{"formula": "Si2CN4", "sg": "Aea2, orthorhombic", "case": "Bi substitutional on C (BiC)", "xc": "HSE", "remark": "this method missed its lab check on levels", "full width at half maximum of the emission band at 300 K for electron capture at charge 0 [eV]": 0.62}